When CeFeGe2 (P-1, triclinic) is calculated with r²SCAN, the highest magnetic moment on any atom is 2.28 Bohr magnetons, the saturation magnetisation μ_0M_s is 0.00 T and the unsigned degree of spin polarisation at EF is 0.00 %.
We ran r²SCAN on SrCa14Eu(O2)16 (Cm) (remark: the magnetic order is undecided) and found that its highest magnetic moment on any atom is 6.62 Bohr magnetons, its saturation magnetisation μ_0M_s is 0.14 T and its magnetic energy difference ΔE = E_other − EFM (lowest-energy other order) is 0.0 meV per magnetic atom.
We ran r²SCAN on YZrSb (I4/mmm, tetragonal) (remark: the magnetic order is undecided) and found that its highest magnetic moment on any atom is 0.10 Bohr magnetons, its saturation magnetisation μ_0M_s is 0.06 T, its unsigned degree of spin polarisation at EF is 26 % and its magnetic energy difference ΔE = E_other − EFM (lowest-energy other order) is 0.0 meV per magnetic atom.
When Al3TiN4 (Pmn21, orthorhombic) is calculated with r2SCANh, the highest magnetic moment on any atom is 0.65 Bohr magnetons, the saturation magnetisation μ_0M_s is 0.00 T and the magnetic energy difference ΔE = E_other − EFM (lowest-energy other order) is -4 meV per magnetic atom.
When Zr11N12 (R-3m, rhombohedral) is calculated with r²SCAN, the highest magnetic moment on any atom is 0.13 Bohr magnetons, the saturation magnetisation μ_0M_s is 0.05 T and the unsigned degree of spin polarisation at EF is 30 %.
When Y6WMo5O18 (P21, monoclinic) is calculated with r2SCAN+U, the highest magnetic moment on any atom is 1.67 Bohr magnetons, the saturation magnetisation μ_0M_s is 0.00 T and the magnetic energy difference ΔE = E_other − EFM (lowest-energy other order) is -63 meV per magnetic atom.
We ran r²SCAN on MnAs (Fm-3m, cubic) and found that its highest magnetic moment on any atom is 3.99 Bohr magnetons, its saturation magnetisation μ_0M_s is 1.30 T, its unsigned degree of spin polarisation at EF is 65 % and its magnetic energy difference ΔE = E_other − EFM (lowest-energy other order) is 42 meV per magnetic atom. In the lab, MnAs (NiAs type, P63/mmc) shows an ordered moment of 2.7 μB (powder, for Mn, 293 K, magnetic form factor extrapolated to zero scattering vector, neutron diffraction). In the lab, MnAs (P63/mmc) shows a saturation magnetisation of 1.09 T (low temperature, T to 0 K).
We ran r2SCAN+U on FeGa7(BAs4O16)(AsO4)5 (C2, monoclinic) (remark: the magnetic order is undecided) and found that its highest magnetic moment on any atom is 3.82 Bohr magnetons, its saturation magnetisation μ_0M_s is 0.08 T and its magnetic energy difference ΔE = E_other − EFM (lowest-energy other order) is 0.0 meV per magnetic atom.